Simulation summary

We ran DFT-PBEsol on H6MnO3F3 [R3m] and found that its average distance from each atom to its closest neighbor is 1.200 Å and its avg. NN distance at the Mn site (6 neighbors) is 1.959 Å.
We ran DFT-PBEsol on MgCdY$_{6}$Si$_{4}$ [P4/mmm] (keeping the MgCdY$_{6}$Al$_{4}$ lattice) and found that its average distance from each atom to its closest neighbor is 3.076 Å and its avg. NN distance at the Si site (8 neighbors) is 3.069 Å.
When LiVIrAl [F$\bar{4}$3m] (keeping the LiTaIrAl lattice) is calculated with DFT-r2SCAN, the average distance from each atom to its closest neighbor is 2.654 Å and the avg. NN distance at the V site (8 neighbors) is 2.654 Å.
When FeCo$_{2}$Ni [I4/mmm] (keeping the FePt$_{2}$Ni lattice) is calculated with DFT-PBEsol, the average distance from each atom to its closest neighbor is 2.627 Å and the avg. NN distance at the Co site (12 neighbors) is 2.649 Å.
When RhPd8 [I4/mmm] (+2.25% biaxial strain in the (001) plane, other dimensions held) is calculated with DFT-r2SCAN, the average distance from each atom to its closest neighbor is 2.778 Å, the shortest Pd–neighbor distance in the first coordination shell is 2.775 Å and the maximum first-shell Pd–neighbour separation r$_{max}$ is 2.854 Å.
We ran DFT-r2SCAN on Hf2O3 [C2/m] (+1.5% uniaxial strain along [010], other dimensions held) and found that its average distance from each atom to its closest neighbor is 2.139 Å, its shortest Hf–neighbor distance in the first coordination shell is 2.107 Å and its maximum first-shell Hf–neighbour separation r$_{max}$ is 2.240 Å.
When Hf2TaSe4Te2 [C2/m] (+2.25% shear strain between [010] and [001]) is calculated with r2SCAN+D3(BJ), the average distance from each atom to its closest neighbor is 2.663 Å, the shortest Se–neighbor distance in the first coordination shell is 2.619 Å and the maximum first-shell Se–neighbour separation r$_{max}$ is 2.699 Å.
We ran DFT-HSE06 on MgP$_{2}$O$_{6}$ [P$\bar{3}$1m] (keeping the MgAs$_{2}$O$_{6}$ lattice) and found that its average distance from each atom to its closest neighbor is 1.813 Å and its avg. NN distance at the P site (6 neighbors) is 1.758 Å.
When SrAl$_{6}$ [P4/mmm] (keeping the SrGa$_{6}$ lattice) is calculated with DFT-r2SCAN, the average distance from each atom to its closest neighbor is 2.601 Å and the mean first-shell distance at the Al site is 2.551 Å.
We ran DFT-r2SCAN on Mg$_{4}$Pt$_{2}$Ag [R$\bar{3}$m] ((0001) in-plane biaxial strain of -2.4%, no out-of-plane cell relaxation) and found that its average distance from each atom to its closest neighbor is 2.639 Å, its shortest Mg–neighbor distance in the first coordination shell is 2.604 Å and its maximum first-shell Mg–neighbour separation r$_{max}$ is 3.378 Å.
When PdPt$_{5}$ [C2/m] (keeping the CoPt$_{5}$ lattice) is calculated with DFT-PBEsol, the average distance from each atom to its closest neighbor is 2.721 Å and the avg. NN distance at the Pd site (12 neighbors) is 2.728 Å.
We ran DFT-r2SCAN on BaYNaSe$_{3}$ [Cmcm] (keeping the BaYAgSe$_{3}$ lattice) and found that its average distance from each atom to its closest neighbor is 2.783 Å and its avg. NN distance at the Na site (4 neighbors) is 2.645 Å.
When BaMg$_{2}$P$_{2}$O$_{8}$ [P$\bar{3}$] ((0001) in-plane biaxial strain of -3%, no out-of-plane cell relaxation) is calculated with DFT-HSE06, the average distance from each atom to its closest neighbor is 1.662 Å, the shortest O–neighbor distance in the first coordination shell is 1.502 Å and the maximum first-shell O–neighbour separation r$_{max}$ is 1.531 Å.
When CaF$_{2}$ [Fm$\bar{3}$m] (+1% uniaxial deformation along [111], cell otherwise fixed) is calculated with DFT-HSE06, the average distance from each atom to its closest neighbor is 2.371 Å, the shortest Ca–neighbor distance in the first coordination shell is 2.371 Å and the maximum first-shell Ca–neighbour separation r$_{max}$ is 2.388 Å.
When HfNbGaC [P$\bar{6}$m2] (keeping the TiNbGaC lattice) is calculated with DFT-r2SCAN, the average distance from each atom to its closest neighbor is 2.325 Å and the avg. NN distance at the Hf site (3 neighbors) is 2.192 Å.
We ran DFT-PBEsol on ZrO$_{2}$ [P3$_{1}$21] (keeping the TiO$_{2}$ lattice) and found that its average distance from each atom to its closest neighbor is 1.950 Å and its avg. NN distance at the Zr site (4 neighbors) is 1.952 Å.